Computed values

[hybrid DFT (HSE06)] BaAu₂O₂ (I4₁/amd, #141), neutral O monovacancy (V_O), calculated in a cell of 30 atoms: computed widest gap near the Fermi level = 2.447 eV, computed gap between filled and empty levels = 2.447 eV